Simulation summary

compound & space group & theory & result \\
\hline
Rb2SmTmS4 & P2/m & r²SCAN+rVV10 & electron density of states mass 1.1 m_e; effective density of conduction states at 300 K 2.9e+19 per cm³; distance to the next conduction band 0.01 eV; hole mass 0.88 m_e; hole density of states mass 1.7 m_e; effective density of valence states at 300 K 5.6e+19 per cm³ \\
AgAlMo2O8 & C2/c & r²SCAN & electron mass (along b) 2.7 m_e; electron mass (at 25° from the normal to the bc plane) 2.8 m_e; electron mass (at 10° from [10−1]) 9.5 m_e \\
NaTl$_2$PaBr$_8$ (sodium thallium protactinium bromide) & P2/m & r²SCAN+rVV10 & electron density of states mass 27 m_e; effective density of conduction states at 300 K 3.5e+21 per cm³; distance to the next conduction band 0.20 eV; hole mass 2.5 m_e; hole density of states mass 3.0 m_e; effective density of valence states at 300 K 1.3e+20 per cm³ \\
Ta-Cr-Ru compound Ta$_6$Cr$_5$Ru & Immm & r²SCAN & states at Fermi level with spin-orbit coupling 0.63 per eV per atom; cohesive energy with spin-orbit coupling 5.78 eV/atom \\
Li-Au-Cd-Al compound Li$_4$Au$_2$CdAl & P$\bar{4}$m2 & r²SCAN & colour CIELAB (L*) 94; colour CIELAB (a*) -1; colour CIELAB (b*) 9; colour CIELAB (C*) 10 \\
HgI$_{6}$In$_{2}$U & P1, no. 1 & r²SCAN+U & volume 45.3 Å³ per atom \\
Mn-Au compound Mn$_3$Au$_4$ & I4/mmm & r²SCAN & states at Fermi level with spin-orbit coupling 0.38 per eV per atom \\
Pt$_8$In$_2$P (platinum indium phosphide) & P4/mmm & r²SCAN & shear modulus 68.0 GPa; Young's modulus 185 GPa; Poisson ratio 0.36; density 17.3 g/cm³; hydrostatic bulk modulus 223 GPa; universal anisotropy index 0.52 \\